When fluorine (F) (space group I4/m) (under an applied pressure of 4 GPa) is calculated with DSH, the theoretical band gap is 12.08 eV.

When Ba₂HfNbO₆ (space group Fm3̄m) (biaxially strained by +1% in the (111) plane) is calculated with HSE06, the theoretical band gap is 0.00 eV.

We ran HSE06 on Pb₅ZnSTe₅ (space group P3m1) and found that its theoretical band gap is 0.97 eV.

When NaGaAs (space group C2/m) is calculated with HSE06, the theoretical band gap is 0.71 eV.

When SnTe (space group I4/mmm) is calculated with LAK, the theoretical band gap is 0.00 eV. Experiment gives SnTe (NaCl type, Fm-3m) a band gap of 0.3 eV.

We ran HISS on alpha-ThSi2-type lanthanum disilicide and found that its theoretical band gap is 0.00 eV. In experiments on it, the band gap is 0 eV (tetragonal, a metal, no gap).

When MoCr₄In (space group F4̄3m) (using the MoCr₄Al cell parameters) is calculated with HSE06, the theoretical band gap is 0.00 eV.

When Ba₂PtCuSb₂ (space group P6̄m2) (biaxially strained by -1.5% in the (0001) plane) is calculated with LDA, the theoretical band gap is 0.00 eV.